r²SCAN + spin-orbit coupling run on C6H10Br2HgN2S4 in P-1, #2 finished: spin splitting ΔEVB = 0.00 meV, linear-in-k valence-band spin-splitting parameter = 0.00 eV Å, spin splitting ΔCB = 0.00 meV, conduction-band spin-splitting coefficient α = 0.00 eV Å